Simulation summary

crystal	space group	method	result
trigonal PtRh₂	P-3m1	r²SCAN	unscreened plasma energy of free electrons 8.44 eV; least unscreened plasma energy over polarisations 7.77 eV; plasmonic quality −ε1/ε2 at 633 nm 1.1; sunlight absorbed by an opaque piece 17 %; daylight through a 10 nm film 12 %; width of hyperbolic range 0.00 eV
orthorhombic IrRhMo₂	Pmm2	r²SCAN	unscreened plasma energy of free electrons 6.82 eV; least unscreened plasma energy over polarisations 6.49 eV; lowest plasmon 11.24 eV; sunlight absorbed by an opaque piece 36 %; daylight through a 10 nm film 11 %; width of hyperbolic range 0.00 eV
La3AuZn3	Imm2	r²SCAN	unscreened plasma energy of free electrons 2.99 eV; least unscreened plasma energy over polarisations 2.42 eV; lowest plasmon 12.00 eV; plasmonic quality −ε1/ε2 at 633 nm 0.69; sunlight absorbed by an opaque piece 34 %; daylight through a 10 nm film 32 %
Hf4RuIr3	I4/mmm	r²SCAN	unscreened plasma energy of free electrons 4.13 eV; least unscreened plasma energy over polarisations 3.88 eV; lowest plasmon 15.79 eV; sunlight absorbed by an opaque piece 42 %; daylight through a 10 nm film 30 %; width of hyperbolic range 0.00 eV
orthorhombic Pt₃LaCa₂	Cmmm	r²SCAN	unscreened plasma energy of free electrons 4.79 eV; least unscreened plasma energy over polarisations 4.74 eV; lowest plasmon 10.81 eV; plasmonic quality −ε1/ε2 at 633 nm 0.29; sunlight absorbed by an opaque piece 42 %; daylight through a 10 nm film 28 %
monoclinic Al₂Pd₈Se	C2/m	r²SCAN	unscreened plasma energy of free electrons 3.82 eV; least unscreened plasma energy over polarisations 3.13 eV; lowest plasmon 17.04 eV; plasmonic quality −ε1/ε2 at 633 nm 0.12; sunlight absorbed by an opaque piece 42 %; daylight through a 10 nm film 27 %
orthorhombic Ir₄BaGe₆	Fmm2	r²SCAN	unscreened plasma energy of free electrons 2.08 eV; least unscreened plasma energy over polarisations 0.72 eV; lowest plasmon 17.25 eV; sunlight absorbed by an opaque piece 54 %; daylight through a 10 nm film 22 %; width of hyperbolic range 0.00 eV
tetragonal BiSn₃Au₄Ba₂	P-4m2	r²SCAN	unscreened plasma energy of free electrons 4.19 eV; least unscreened plasma energy over polarisations 2.80 eV; lowest plasmon 10.89 eV; plasmonic quality −ε1/ε2 at 633 nm 0.29; sunlight absorbed by an opaque piece 39 %; daylight through a 10 nm film 34 %
orthorhombic AlY₂	Cmcm	r²SCAN	unscreened plasma energy of free electrons 3.32 eV; least unscreened plasma energy over polarisations 2.51 eV; lowest plasmon 12.65 eV; sunlight absorbed by an opaque piece 44 %; daylight through a 10 nm film 19 %; width of hyperbolic range 0.00 eV
monoclinic SnNb₆Ti₂	C2/m	r²SCAN	unscreened plasma energy of free electrons 2.99 eV; least unscreened plasma energy over polarisations 2.74 eV; lowest plasmon 19.62 eV; plasmonic quality −ε1/ε2 at 633 nm 0.15; sunlight absorbed by an opaque piece 36 %; daylight through a 10 nm film 19 %
monoclinic Re₂BiO₆	C2/c	r²SCAN	unscreened plasma energy of free electrons 2.42 eV; least unscreened plasma energy over polarisations 0.75 eV; lowest plasmon 11.46 eV; sunlight absorbed by an opaque piece 64 %; daylight through a 10 nm film 67 %; width of hyperbolic range 0.25 eV
Y3CBiN	P-3m1	r²SCAN	unscreened plasma energy of free electrons 3.79 eV; least unscreened plasma energy over polarisations 0.32 eV; lowest plasmon 12.87 eV; sunlight absorbed by an opaque piece 50 %; daylight through a 10 nm film 42 %; width of hyperbolic range 0.00 eV
tetragonal ScBaSb	P4/nmm	r2SCAN+rVV10	unscreened plasma energy of free electrons 1.81 eV; least unscreened plasma energy over polarisations 1.69 eV; lowest plasmon 10.93 eV; sunlight absorbed by an opaque piece 67 %; daylight through a 10 nm film 57 %; width of hyperbolic range 0.00 eV
Sc4Zn2InGa	R-3m	r²SCAN	unscreened plasma energy of free electrons 2.90 eV; least unscreened plasma energy over polarisations 2.66 eV; lowest plasmon 13.34 eV; sunlight absorbed by an opaque piece 47 %; daylight through a 10 nm film 23 %; width of hyperbolic range 0.00 eV
orthorhombic Zn₅Pt₅Y₂	Pmmm	r²SCAN	unscreened plasma energy of free electrons 5.11 eV; least unscreened plasma energy over polarisations 4.12 eV; lowest plasmon 12.63 eV; plasmonic quality −ε1/ε2 at 633 nm 0.77; sunlight absorbed by an opaque piece 34 %; daylight through a 10 nm film 38 %
orthorhombic RhY₃C₄	Immm	r²SCAN	unscreened plasma energy of free electrons 3.37 eV; least unscreened plasma energy over polarisations 1.70 eV; lowest plasmon 14.26 eV; sunlight absorbed by an opaque piece 55 %; daylight through a 10 nm film 34 %; width of hyperbolic range 0.34 eV
tetragonal FeMn	P4/nmm	r²SCAN	unscreened plasma energy of free electrons 2.87 eV; lowest plasmon 12.15 eV; plasmonic quality −ε1/ε2 at 633 nm 0.13; sunlight absorbed by an opaque piece 36 %; daylight through a 10 nm film 20 %; width of hyperbolic range 0.00 eV
hexagonal Al₃AgCa₂	P6₃/mmc	r²SCAN	unscreened plasma energy of free electrons 3.53 eV; least unscreened plasma energy over polarisations 3.01 eV; lowest plasmon 12.58 eV; plasmonic quality −ε1/ε2 at 633 nm 0.11; sunlight absorbed by an opaque piece 36 %; daylight through a 10 nm film 24 %
orthorhombic FeScB₄	Pbam	r²SCAN	unscreened plasma energy of free electrons 2.68 eV; least unscreened plasma energy over polarisations 2.53 eV; lowest plasmon 22.79 eV; sunlight absorbed by an opaque piece 51 %; daylight through a 10 nm film 29 %; width of hyperbolic range 0.00 eV
hexagonal Ga₃RuZr₃Ge₂	P-62m	r²SCAN	unscreened plasma energy of free electrons 3.08 eV; lowest plasmon 16.86 eV; sunlight absorbed by an opaque piece 47 %; daylight through a 10 nm film 22 %; width of hyperbolic range 0.00 eV; mean interband ε2 from 800 to 2500 nm 29
tetragonal Ca₇Sb₃N₂	I4/mmm	r2SCAN+rVV10	unscreened plasma energy of free electrons 2.06 eV; least unscreened plasma energy over polarisations 1.41 eV; lowest plasmon 13.10 eV; sunlight absorbed by an opaque piece 74 %; daylight through a 10 nm film 81 %; width of hyperbolic range 0.00 eV
monoclinic PdSc₂O	C2/m	r²SCAN	unscreened plasma energy of free electrons 2.81 eV; least unscreened plasma energy over polarisations 1.97 eV; lowest plasmon 10.04 eV; plasmonic quality −ε1/ε2 at 633 nm 0.19; sunlight absorbed by an opaque piece 51 %; daylight through a 10 nm film 48 %
orthorhombic Au₆PtMg₅	Immm	r²SCAN	unscreened plasma energy of free electrons 6.33 eV; least unscreened plasma energy over polarisations 5.90 eV; plasmonic quality −ε1/ε2 at 633 nm 1.0; sunlight absorbed by an opaque piece 22 %; daylight through a 10 nm film 25 %; width of hyperbolic range 0.00 eV
cubic Ni₂Ta₃Si	Fd-3m	r²SCAN	unscreened plasma energy of free electrons 1.63 eV; plasmonic quality −ε1/ε2 at 633 nm 0.05; sunlight absorbed by an opaque piece 40 %; daylight through a 10 nm film 23 %; mean interband ε2 from 800 to 2500 nm 59
rhombohedral Sc₈CP₃Te₄	R-3m	r²SCAN	unscreened plasma energy of free electrons 2.98 eV; least unscreened plasma energy over polarisations 1.80 eV; lowest plasmon 17.21 eV; sunlight absorbed by an opaque piece 62 %; daylight through a 10 nm film 42 %; width of hyperbolic range 0.24 eV
tetragonal Pt₃CaSi	I4mm	r²SCAN	unscreened plasma energy of free electrons 3.25 eV; least unscreened plasma energy over polarisations 3.18 eV; lowest plasmon 13.90 eV; plasmonic quality −ε1/ε2 at 633 nm 0.18; sunlight absorbed by an opaque piece 41 %; daylight through a 10 nm film 21 %
cubic GaPdCoSc	F-43m	r²SCAN	unscreened plasma energy of free electrons 4.08 eV; lowest plasmon 14.26 eV; plasmonic quality −ε1/ε2 at 633 nm 0.01; sunlight absorbed by an opaque piece 45 %; daylight through a 10 nm film 28 %; mean interband ε2 from 800 to 2500 nm 27
rhombohedral PtPdTe₃	R-3m	r2SCAN+rVV10	unscreened plasma energy of free electrons 3.95 eV; least unscreened plasma energy over polarisations 2.69 eV; lowest plasmon 18.57 eV; plasmonic quality −ε1/ε2 at 633 nm 0.50; sunlight absorbed by an opaque piece 33 %; daylight through a 10 nm film 23 %
orthorhombic Ga₂Ca₃Ge₃	Cmcm	r²SCAN	unscreened plasma energy of free electrons 2.76 eV; least unscreened plasma energy over polarisations 2.15 eV; lowest plasmon 13.76 eV; sunlight absorbed by an opaque piece 54 %; daylight through a 10 nm film 27 %; width of hyperbolic range 0.00 eV
hexagonal ZnNi₃YB	P6/mmm	r²SCAN	unscreened plasma energy of free electrons 3.78 eV; least unscreened plasma energy over polarisations 3.18 eV; lowest plasmon 13.89 eV; plasmonic quality −ε1/ε2 at 633 nm 0.52; sunlight absorbed by an opaque piece 41 %; daylight through a 10 nm film 37 %
orthorhombic ZnRh₃Mg₂	Cmmm	r²SCAN	unscreened plasma energy of free electrons 6.55 eV; least unscreened plasma energy over polarisations 6.27 eV; lowest plasmon 15.57 eV; plasmonic quality −ε1/ε2 at 633 nm 0.41; sunlight absorbed by an opaque piece 32 %; daylight through a 10 nm film 36 %
rhombohedral CuCo	R-3m	r²SCAN	unscreened plasma energy of free electrons 7.06 eV; least unscreened plasma energy over polarisations 6.48 eV; lowest plasmon 11.36 eV; plasmonic quality −ε1/ε2 at 633 nm 0.68; sunlight absorbed by an opaque piece 27 %; daylight through a 10 nm film 24 %